DFT results

KBiSTe [P2$_{1}$/m] was studied in PET-OMAD-S+D3(BJ) (machine-learned potential), where its energy relative to the R3m order with 33% unlike pairs equals 3.542 meV/atom.